r²SCAN+rVV10 predicts that the reaction WCl5 → WCl4* + Cl* at a full inhibitor layer of acetylacetone (enol) (bound by Hacac → C5H7O2* + ½ H2; 2.7 per nm²), less one molecule per cell, on W(110) (clean surface) (in-plane cell area 1.48 nm²) (remark: not checked against measurements) has a transition-state energy (relative to the separated reactants) of -5.85 eV, an activation barrier (from the adsorbed state) of 0.29 eV and a reaction energy (from the separated reactants to the adsorbed products) of -5.87 eV. r²SCAN+rVV10 gives the removal of one surface atom as Si(g) on 4H-SiC(0001), with one H on each top Si atom, after adsorbing 12.2 O per nm² (0.98 nm² cell) (remark: not checked against measurements; a rebuilt layer, which a real surface needn't reach; an upper bound; on the hexagonally stacked one of this polytype's two terraces) a removal energy (at the easiest site found, with any ligands taken from the surface) of 12.96 eV. ωB97M-V//ωB97X-D3(BJ) predicts that the gas-phase dissociative ionization e⁻ + ZnH(tBu) → Zn(tBu)⁺ + H + 2 e⁻ (remark: not checked against measurements) has a thermochemical threshold energy at 0 K of 9.81 eV. RPBE//r²SCAN+rVV10 gives the reaction Ga(CH3)3(g) → Ga(CH3)2* + CH3* (dissociative adsorption) at the two atoms of one dimer (bare Ge and bare Ge) on Ge(001)-(2×1) with all other surface sites capped by H (in-plane supercell area 2.56 nm²) (remark: not checked against measurements) an adsorption energy before reaction (negative if bound) of 0.21 eV and a reaction energy (from the separated reactants to the product) of -1.21 eV. PBEsol predicts that sulfur impurity at the CSL Σ9 (221)[1-10] symmetric tilt boundary in fcc copper (one impurity atom per 0.77 nm²) (remark: only its sign in r2SCAN was checked against measurements) has a Rice-Wang change in the work of separation per solute atom (negative if embrittling) (solute left where the cleavage finds it) of -1.35 eV. PBEsol gives the band of the bend of OH bonded to two Al (the lower in wavenumber of 2 such; 2 modes per cell) at the reacting site before the step O-H* + SiH2Cl2 → O-SiH2Cl* + HCl on hydroxylated α-Al2O3(0001), with 15.3 bridging OH per nm² (1.4 nm² cell) (remark: not checked against measurements; less sure, as it couples to atoms that were held; rough, from few k-points) an infrared intensity (per cell, summed over both in-plane directions) of 690 km/mol. HSE06 predicts that a S_N center in β-Si3N4 in P63/m, No. 176 (charge -2, spin 1/2, on the N site with 3 Si at a mean 1.74 Å, about C1 symmetry, nucleus: Si with 4 N at 1.70 to 1.75 Å, 5.49 Å from the atom with the most spin) (remark: this charge is never the stable one; the isotropic part lacks core polarization) has an isotropic ²⁹Si hyperfine coupling a of -19.5 MHz and an axial ²⁹Si hyperfine coupling b (A∥ = a + 2b) of -1.09 MHz. rev-vdW-DF2 predicts that the reaction of adsorbed Ta(C2H5)I4 with adsorbed H to form adsorbed TaI4 and adsorbed C2H6 on the Al-terminated (110) facet of Al3Ta has a Ta-C distance in the transition state (breaking bond) of 2.55 Å, a C-H distance in the transition state (forming bond) of 1.46 Å, a magnitude of the transition state's imaginary frequency (rigid slab) of 877 cm-1, a net Bader charge on the adsorbate in the transition state of -1.84 e and a zero-point correction to the forward barrier of 0.04 eV. scalar-relativistic r²SCAN gives a two-atom system of uncharged Ni and Cd in free space (most stable electronic state found within the spin-unrestricted approach) a net number of unpaired spins (0.9 Å apart) of 2, a net number of unpaired spins (1 Å apart) of 2, a net number of unpaired spins (1.1 Å apart) of 2, a net number of unpaired spins (1.2 Å apart) of 0.00, a net number of unpaired spins (1.3 Å apart) of 0.00 and a net number of unpaired spins (1.4 Å apart) of 0.00. B2GP-PLYP-D3(BJ)//ωB97X-D3(BJ) predicts that the gas-phase dissociative electron attachment e⁻ + InH2(OSiMe3) → InH2⁻ + OSiMe3 (remark: not checked against measurements) has a thermochemical threshold energy at 0 K of 2.92 eV. DD-RSH-CAM gives interstitial F in zinc-blende GaSb in F-43m (remark: an unsure finite-size correction; a lower state may be missing; spin-orbit coupling matters here, and is left out; this method missed its lab check) a transition level above valence band (+1/-1) of 0.13 eV and a transition level below conduction band (+1/-1) of 0.89 eV. RPBE ΔSCF on r²SCAN+rVV10 geometries gives a C atom (bonded to 2 O and C) of intact adsorbed CF3COOH on O-precovered Ru(0001) (0.25 ML, hcp sites, 2×2) (adsorbate coverage of 0.99 per nm²) (remark: not checked against measurements) a core-level C 1s binding-energy shift (relative to C bonded to 2 O and C in gaseous CF3COOH, after adding the adsorbate-free surface's work function) of -3.55 eV. PBEsol + a Boltzmann-Landauer line model gives a polycrystalline C11b MoSi2 interconnect line with a 1 nm nonconducting liner (trench twice as deep as wide, 295 K, diffuse walls, grains as long as the conductor is wide) (remark: not checked against measurements; some of the line model's inputs missed their lab checks; the grain boundaries' resistance may depend on the cell; the grain boundaries' resistance may not be converged) a resistance per length (8 nm wide trench) of 54400 Ω/μm, a resistance per length (10 nm wide trench) of 24500 Ω/μm, a resistance per length (15 nm wide trench) of 6250 Ω/μm, a resistance per length (20 nm wide trench) of 2490 Ω/μm, a resistance per length (50 nm wide trench) of 158 Ω/μm and a resistance per length (12 nm wide trench) of 13100 Ω/μm. PBE0-D3(BJ)/SMD//B3LYP-D4 gives Si-H bond cleavage in Si(GeH3)F2-H (SiGe cluster model) by aqueous OH⁻ (3 additional explicit water molecules, 1 M etchant, associative mechanism) (remark: this method missed its lab check; another path, with a much lower barrier, may be taken instead) a Gibbs energy barrier at 25 °C (largest rise from the reactants or any minimum reached first) of 67.0 kJ/mol and a log10 of the Eyring rate per bond in s⁻¹ (25 °C, 1 mol/L of etchant) of 1.0. LAK on r²SCAN geometries gives an O atom (bonded to 2 In and 1 Zn at 1.90 to 2.08 Å) in amorphous In-Ga-Zn oxide (In:Ga:Zn = 4:2:3) (defect-free, quenched sample 6) (remark: such values missed their lab check; a learned potential made the glass) a quadrupole coupling C_Q of ¹⁷O of 5.53 MHz. PBEsol gives the band of the antisymmetric C-H stretch of CH3 bonded to Si (6 modes per cell) at the reacting site after the step N-H* + SiMe3(NMe2) → N-SiMe3* + HNMe2 on AlN(10-10) surface with each top-layer Al capped by one NH2 and each top-layer N by one H (0.9 nm² per periodic cell) (remark: the product may have lower forms) a mean length of the stretching bonds of 1.104 Å.